Relaxed structures from a DFT study of these cases:
- solid OsF6; molecular crystal
- gaseous OsF6

They can include metastable forms, forms that only their symmetry keeps from distorting, and reference structures, such as a clean host or a free molecule. Many lattices were held, and may come from another functional.

The crystal (OsF6, net moment 8 μB), relaxed in rev-vdW-DF2 with the lattice free:
{"group": "Pnma", "cell": {"a": 9.369, "b": 8.58, "c": 4.976}, "sites": [["F", "4c", 0.0108, 0.75, 0.7812], ["F", "4c", 0.2399, 0.75, 0.3963], ["F", "8d", 0.0093, 0.5965, 0.2406], ["F", "8d", 0.2412, 0.5966, 0.9364], ["Os", "4c", 0.1254, 0.75, 0.0885]]}

A free molecule (6 F and 1 Os atoms, net moment 2 μB), relaxed in rev-vdW-DF2:
7
pbc="F F F"
F 1.171 1.394 0.416
F -1.234 0.669 1.232
F 0.771 -1.047 1.341
F -0.771 1.047 -1.341
F 1.234 -0.669 -1.232
F -1.171 -1.394 -0.416
Os 0 0 0
